First-principles data

1. Pb<sub>2</sub>GeBr<sub>6</sub> in P-31m: r2SCAN+rVV10 unit-cell edge length a 7.372 Å, unit-cell edge length c 6.363 Å
2. MnRhP in P31m, Cu substituting for Rh, 1 in 9: GGA-PBEsol unit-cell edge length a 6.115 Å, unit-cell edge length c 3.504 Å, average nearest-neighbor distance at the 4-coordinate dopant site 2.346 Å, relative change in volume per atom -0.978 %